Computed values

At the r²SCAN on r²SCAN+rVV10 geometries level, a t-ZrO<sub>2</sub> (101) slab in vacuum (P42/nmc, 6 cation layers) (indexed to lattice parameters 3.6, 3.6 and 5.2 Å, clean slab, each 45 Å² surface cell containing 1 O vacancy and 2 Dy on second-cation-layer Zr sites) (remark: not checked against measurements) shows a Dy solution energy with bixbyite Dy<sub>2</sub>O<sub>3</sub> as the Dy source and monoclinic ZrO<sub>2</sub> as the sink of -0.584 eV per Dy and an E<sub>vac</sub> offset change vs. undoped film (dopant-side face − far face) of -1.02 eV.

According to LDA on r²SCAN+rVV10 geometries, an unsupported (-111) nanosheet comprising 6 cationic layers of m-Hf<sub>0.5</sub>Zr<sub>0.5</sub>O<sub>2</sub> (P21/c) (alternate Hf and Zr planes, no passivation, 2 Dy for Hf and 1 V_O per 44 Å² of cell area, dopants in the innermost layers) (remark: not checked against measurements) has a Dy solution energy with bixbyite Dy<sub>2</sub>O<sub>3</sub> as the Dy source and monoclinic HfO<sub>2</sub> as the sink of 0.659 eV per Dy and a vacuum-level step change abs(ΔE<sub>vac</sub>(doped) − ΔE<sub>vac</sub>(undoped)) of 0.12 eV.

At the one-shot HSE06 on r²SCAN+rVV10 orbitals and geometries level, a freestanding anatase (I41/amd) TiO<sub>2</sub> (101) slab with 6 cation layers (p(2×1), clean surfaces, 2 substitutional Dy at Ti sites with 1 O vacancy per 39 Å² cell, dopants in the middle of the film) (remark: not checked against measurements) shows a solution energy (taking up bixbyite Dy2O3 and giving off rutile TiO2) of 1.102 eV per Dy.